{"compound": "Ba4CaMo3O12", "space_group": "Immm", "method": "r²SCAN+U", "mean Bader atomic volume of barium [Å3]": 22.0, "mean Bader atomic volume of calcium [Å3]": 10.4, "mean Bader atomic volume of molybdenum [Å3]": 9.7, "mean Bader atomic volume of oxygen [Å3]": 13.0}
{"compound": "Au(SeO3)Br", "space_group": "P-1", "method": "r²SCAN+rVV10", "mean Bader atomic volume of gold [Å3]": 18.4, "mean Bader atomic volume of selenium [Å3]": 15.7, "mean Bader atomic volume of bromine [Å3]": 34.0, "mean Bader atomic volume of oxygen [Å3]": 13.7}
{"compound": "Zn4Sc3Y", "space_group": "P4/mmm", "method": "r²SCAN", "mean Bader atomic volume of yttrium [Å3]": 16.6, "mean Bader atomic volume of scandium [Å3]": 12.6, "mean Bader atomic volume of zinc [Å3]": 25.4}
{"compound": "HfGeSi", "space_group": "Cmcm", "method": "r²SCAN", "mean Bader atomic volume of hafnium [Å3]": 13.8, "mean Bader atomic volume of germanium [Å3]": 19.5, "mean Bader atomic volume of silicon [Å3]": 17.8}